Simulation summary

With DFT-PBEsol, we obtain for Al6 Au3 Co1(112̄0) (P3m1, trigonal) (6.3 Å film) a theoretical band gap of 0.00 eV.